First-principles data

monoclinic zirconia (P2₁/c), C interstitial, charge +4, atom: Zr with 7 O at 2.00 to 2.54 Å and 1 C at 2.76 Å, 2.8 Å from the defect by r2SCAN => Bader charge of Zr (ground state) 2.64 e, change in the Bader charge of Zr (from the perfect crystal) -0.02 e
hydroxylated m-HfO₂(1̄11) with terminal and bridging OH coverages of 2.3 and 2.3 nm⁻², surface O atom (bonded to 2 H and Hf; donating an H bond to O; 0.1 Å above the adsorbate-free surface's top heavy atom) beside reacted HCl (split into Cl (on Hf) and H (on O)), θ = 0.76 nm⁻² by r2SCAN+rVV10 (remark: other products may be lower) => shortest bond length O-H 0.96 Å, longest bond length O-H 1.00 Å, bond length O-Hf 2.25 Å, hydrogen-bond length from H to its acceptor (donated to O) 1.68 Å
P-4m2 Si₃Ge with 3.8×10²⁰ Al atoms/cm³ occupying 3.12% of the Ge positions, ordered alloy, periodically repeated neutral dopants, lattice constants fixed at the undoped r2SCAN values, no SOC by HSE06 on r2SCAN geometries (remark: this method missed its lab check) => optical effective mass along c (undoped host with as many holes in rigid bands) 0.329 m_e, optical effective mass perpendicular to c (undoped host with as many holes in rigid bands) 0.333 m_e
CoCp(CO)2 adsorbed on bare CoSi2(111), ending in a Si-Co-Si trilayer, coverage 0.91 per nm², intact by r2SCAN+rVV10 (remark: partly dissociated, with a bond stretched by over 18%) => deformation energy of the surface 0.71 eV, deformation energy of the adsorbate 2.10 eV, interaction energy of the deformed adsorbate and surface -4.65 eV, nonlocal dispersion term of the adsorption energy -0.64 eV
Si(CF₃)₃⁺ (rearranged structure) + CF₃⁻ ion-pair channel of electron collisions with Si(CF₃)₄ in the gas phase by ωB97M-V//ωB97X-D3(BJ) (remark: not checked against measurements) => thermochemical threshold energy at 0 K 8.05 eV
h-boron nitride, Mn atom occupying a B lattice site, atoms exchanged with reservoirs of the pure elements by HSE06 (remark: a hybrid suits this metal reservoir poorly; not checked against measurements) => formation energy with Fermi level in mid gap 5.12 eV, most stable charge with Fermi level in mid gap 0.00 e, formation energy with Fermi level at valence band top (charge +1) 3.31 eV, formation energy with Fermi level at valence band top (charge 0) 5.12 eV, formation energy with Fermi level at valence band top (charge -1) 8.43 eV
hole-induced peroxide defect (self-trapped holes, net charge +2) in amorphous In-Ga-Zn oxide of atomic ratio In:Ga:Zn = 5:1:6, averaged over sites at the valence band maximum by HSE06 (remark: a learned potential made the glass; not checked against measurements, and a related check on crystals missed) => transition level below conduction band (+2/0) 1.40 eV, transition level above valence band (+2/0) 0.76 eV
a-Ta₂O₅ with 4.7 OH/nm², reaction O-H* + Ti(NMe2)4 → O-Ti(NMe2)3* + HNMe2 (first ligand exchange), surface supercell of 1.27 nm² by r2SCAN+rVV10 (remark: this method missed its lab check on barriers; no saddle was found; one patch of a glass that a learned potential made; the barrier from the intact adsorbed state is unknown) => activation barrier (from the start of the path) 0.00 eV, overall barrier (largest rise from any state to a later one, desorption included) 0.46 eV
w-AlN(0001) capacitor with LaO-terminated LaNiO₃(001) electrodes under short-circuit boundary conditions, monodomain film of 8 cation layers, LaNiO₃ in the cubic perovskite structure strained to match it, abrupt interfaces by PBEsol on r2SCAN+rVV10 geometries (remark: not checked against measurements; an electrode reconstructed; a band edge is near the Fermi level in r2SCAN+rVV10, so carriers may spill into the film) => out-of-plane electric field in the film (negative if it opposes the polarization) -23.3 MV/cm
amorphous ternary oxide containing indium and gallium in a mole ratio of 3 to 1, O atom (bonded to 3 In and 1 Ga; 2.93 Å from the defect) at interstitial H (charge -1; as a hydroxyl; nearest metals In at 2.6 Å, Ga at 2.8 Å, Ga at 2.8 Å, In at 2.9 Å and Ga at 3.0 Å) by r2SCAN (remark: not checked against measurements; a learned potential made the glass; it may ionize in a larger cell; metals trap two of the electrons, and in HSE06 such forms are almost never as stable as charge +1; without the cell's charged background, about 0.2 eV higher per unit of positive charge; with the core hole its sign may differ) => initial-state O 1s binding-energy shift (relative to its element's mean in the defect-free film) 0.77 eV, initial-state O 1s binding-energy shift (relative to the same atom without the defect) 0.04 eV
H₂O adsorbed on the Si-terminated HfSi(210) surface (b < c < a) by detailed balance with unit sticking on r2SCAN+rVV10//rev-vdW-DF2 (remark: the same calculation in rev-vdW-DF2 missed its lab check on binding energies) => log10 of the desorption rate constant in s⁻¹ (200 °C) 4.3, log10 of the desorption rate constant in s⁻¹ (300 °C) 6.1, log10 of the desorption rate constant in s⁻¹ (400 °C) 7.4
amorphous InGaZnO_x (In/Ga/Zn molar ratio 1/1/2), O atom (bonded to 2 In and 2 Zn; 2.94 Å from the defect) at an O vacancy holding two H (charge 0; as two H on metals; the missing O was bonded to 1 In, 1 Ga and 2 Zn; nearest metals In at 1.9 Å, Zn at 2.4 Å, Zn at 2.4 Å, Ga at 2.7 Å and Zn at 3.4 Å) by r2SCAN (remark: not checked against measurements; a learned potential made the glass; includes a lasting rearrangement of the glass; with the core hole its sign may differ) => initial-state O 1s binding-energy shift (relative to its element's mean in the defect-free film) 0.51 eV, initial-state O 1s binding-energy shift (relative to the same atom without the defect) 0.01 eV